Computed values

HSE06 predicts that orthorhombic Cu2ZnSnS2Te2 (space group Fmm2, No. 42) (P = 2 GPa) has a calculated lowest direct band-gap energy E_dir of 0.569 eV. rVV10 gives KH2I (space group P21/m) a calculated lowest direct band-gap energy E_dir of 4.154 eV. GW (G0W0@r2SCAN) gives tetragonal K4IClBr2 (space group I-4, No. 82) a calculated lowest direct band-gap energy E_dir of 6.838 eV. PBEsol gives Sr3PbSe4 (space group P4/mmm) (-0.5% biaxial strain in the (001) plane) a calculated lowest direct band-gap energy E_dir of 1.162 eV. r2SCAN predicts that antifluorite K2S (ε = +3% along [111], all other strain components zero) has a calculated lowest direct band-gap energy E_dir of 2.859 eV. HSE06 predicts that SrSiO3 (space group Pm-3m) (at 10 GPa) has a calculated lowest direct band-gap energy E_dir of 6.096 eV. WC predicts that monoclinic Li2SrI4 (space group C2/m, No. 12) (lattice fixed to that of Li2CaI4) has a calculated lowest direct band-gap energy E_dir of 3.840 eV. PBEsol gives rhombohedral Cu3TaS3Te (space group R3m, No. 160) a calculated lowest direct band-gap energy E_dir of 2.053 eV. HSE06 predicts that ScGaN2 (space group R-3m) (-1% uniaxial strain along [0001]) has a calculated lowest direct band-gap energy E_dir of 4.198 eV. TPSSh gives B2NP (space group P-4m2) (at 8 GPa) a calculated lowest direct band-gap energy E_dir of 1.036 eV. r2SCAN predicts that trigonal CsZnBiF6 (space group P312, No. 149) (-1.5% (10-10) biaxial strain) has a calculated lowest direct band-gap energy E_dir of 5.223 eV. r2SCAN predicts that rhombohedral ScZn3InO6 (space group R3m, No. 160) (lattice fixed to that of ScZn3GaO6) has a calculated lowest direct band-gap energy E_dir of 1.002 eV.